monoclinic Ga2Al4As3Sb3 (#8) / MACE-MPA-0 (machine-learned potential) / atomic volume 26.4 A^3/atom